HSE06 on r2SCAN geometries gives slip by 1/3[-12-10] on the (10-10) plane in GaN (gallium nitride) (P63mc, no. 186) (1.86 Å between the planes across the cut, 3% out-of-plane tensile strain, constant-stress enthalpy including the work term of the normal load) (remark: not checked against measurements) a unstable stacking fault energy (relaxed only along the normal) of 2386 mJ/m².
transition-state theory on rev-vdW-DF2//r2SCAN+rVV10 predicts that the reaction [C6H5N]H* + SiH3(NiPr2) → [C6H5N]SiH3* + HNiPr2 (SiH3(NiPr2) = (diisopropylamino)silane) at a full inhibitor layer of aniline (bound by aniline → C6H6N* + ½ H2; 2.6 per nm²) on clean (110) facet of Mo (1.54 nm² periodic slab, gas held at 10 Pa) (remark: not checked against measurements; an unconfirmed saddle; with estimated vibrations) has a log10 of the net rate per site in s⁻¹, ignoring competing reactions (150 °C) of -16.8, a log10 of the net rate per site in s⁻¹, ignoring competing reactions (250 °C) of -14.0 and a log10 of the net rate per site in s⁻¹, ignoring competing reactions (350 °C) of -11.9.
rev-vdW-DF2 predicts that the (102) surface of Rh2Si (Pnma) (outer planes as cut: Rh/Si/Si2/Si at depths of 0.0/0.2/0.4/0.6 Å, axes: 5.5 × 3.9 × 7.4 Å) (remark: not checked against measurements) has a surface energy (at mid-range chemical potentials) of 2.22 J/m2, a surface energy (Si-poor limit) of 2.44 J/m2 and a surface energy (Si-rich limit) of 2.00 J/m2.
RPBE on rescaled rev-vdW-DF2 geometries predicts that N substituting for one Si atom in the outermost atomic layer of Si-terminated NiSi2(111) (relaxed N position: off-site) (remark: the same calculation in rev-vdW-DF2 missed its lab check on pure metals) has a substitution energy (N taken from gaseous NH3 minus 3/2 H2, Si returned to solid Si) of 3.02 eV and a segregation energy (from the like site 4.6 Å deep, negative if this site is favored) of -0.27 eV.